When H2O2 adsorbed on Ir(111) is calculated with rev-vdW-DF2, the shortest O–Ir bond length between adsorbate and surface is 2.23 angstrom, the length of the longest O-H bond within the adsorbed species is 1.00 angstrom and the r(O–O) within the adsorbate is 1.48 angstrom.